Simulation summary

Within r2SCAN meta-GGA, ZrCu₄Al₈ (space group I4/mmm) is found to have a volume per atom of 14.5 Å^3/atom.